Simulation summary

compound  symmetry  system  theory  remark  result
tetragonal MnCo3Al4(110) surface  P4/mmm  10.0 Å film  WC  doubtful: it includes the strain energy of another functional's geometry  surface energy σ 2.4 J m-2
monoclinic Zn4SbPN6  Cm  -  PBEsol  -  avg. distance from P to its 4 NNs 1.674 Å; avg. distance from Sb to its 4 NNs 2.001 Å
monoclinic CoPt3Ni2(100) surface  C2/m  19.4 Å film  r2SCAN+rVV10  -  magnetization M 0.8 Bohr magnetons per atom
tetragonal Mn4Co3Ni  I4/mmm  -  PET-OMat-S (machine-learned potential)  -  bulk modulus B0 168 GPa